DFT results

Compound & Symmetry & Theory & Surface energy [J/m²] \\
\hline
(11$\bar{3}$) Sr$_{2}$NdBiO$_{6}$ surface & No. 14 & DFT-r2SCAN & 1.01 \\